Simulation summary

MgMnSn4 [Fmmm], neutral Mn vacancy, 24-atom cell; DFT-HSE06; density of electronic states g(E) within roughly 0.4 eV on either side of the Fermi level: 0.428 states/eV per atom; spin polarisation near the Fermi level: -2.85 %; net spin magnetisation per cell: 3.447 μB; max. atomic spin moment ms: 4.127 μB
Sc2Ir3Rh3B4 [P2/m], Fe substituting for Rh (site 1 of 3), 1 in 6; DFT-PBEsol; density of electronic states g(E) within roughly 0.4 eV on either side of the Fermi level: 0.402 states/eV per atom; spin polarisation near the Fermi level: 5.51 %; net spin magnetisation per cell: 0.387 μB; max. atomic spin moment ms: 0.237 μB
Ru5Rh [R32, #155]; DFT-r2SCAN; density of electronic states g(E) within roughly 0.4 eV on either side of the Fermi level: 0.844 states/eV per atom
Be12Fe [I4/mmm, #139], neutral vacancy on the Fe sublattice (V_Fe), 52 atoms/cell; DFT-r2SCAN; density of electronic states g(E) within roughly 0.4 eV on either side of the Fermi level: 0.169 states/eV per atom
ZrNbNi2Si4 [P4mm]; DFT-PBEsol; density of electronic states g(E) within roughly 0.4 eV on either side of the Fermi level: 0.588 states/eV per atom
Cu5Zn6 [Immm, #71]; DFT-HSE06; density of electronic states g(E) within roughly 0.4 eV on either side of the Fermi level: 0.240 states/eV per atom
Ti2MoPd [Fm-3m, #225], neutral Mo antisite on the Pd site (Mo_Pd), 32 atoms/cell; DFT-r2SCAN; density of electronic states g(E) within roughly 0.4 eV on either side of the Fermi level: 0.686 states/eV per atom
AuGa2Se4 [P-42m, #111], Ge atom occupying a Ga lattice site (Ge_Ga), substitution level 1/8; r2SCAN+rVV10; density of electronic states g(E) within roughly 0.4 eV on either side of the Fermi level: 0.411 states/eV per atom
VCo3Si5 [I-4m2, #119], Pt atom occupying a Co lattice site (Pt_Co) (next to 8 Si), substitution level 1/12; r2SCAN+rVV10; density of electronic states g(E) within roughly 0.4 eV on either side of the Fermi level: 0.297 states/eV per atom
MgCu6Zn6 [P6/mmm]; DFT-PBEsol; density of electronic states g(E) within roughly 0.4 eV on either side of the Fermi level: 0.277 states/eV per atom
LaCuGa6 [P4/mmm]; DFT-PBEsol; density of electronic states g(E) within roughly 0.4 eV on either side of the Fermi level: 0.261 states/eV per atom
Mg6RhAg2 [P-3m1, #164], neutral Rh antisite on the Ag site (Rh_Ag), 36 atoms/cell; r2SCAN+D3(BJ); density of electronic states g(E) within roughly 0.4 eV on either side of the Fermi level: 0.357 states/eV per atom
Hf2AlN MAX phase [P6_3/mmc, #194], neutral H in an interstitial position (H_i), 32 atoms/cell; rev-vdW-DF2; density of electronic states g(E) within roughly 0.4 eV on either side of the Fermi level: 0.324 states/eV per atom
Ta2WMoS8 [Imm2]; HSE06+D3(BJ); density of electronic states g(E) within roughly 0.4 eV on either side of the Fermi level: 0.284 states/eV per atom
rock-salt HfC [Fm-3m], Au substituting for Hf, 1 in 16; optB88-vdW; density of electronic states g(E) within roughly 0.4 eV on either side of the Fermi level: 0.186 states/eV per atom
Ba2PdAg3Sb4 [P-4m2], Cd substituting for Ag (4-fold site), 1 in 12; DFT-PBEsol; density of electronic states g(E) within roughly 0.4 eV on either side of the Fermi level: 0.391 states/eV per atom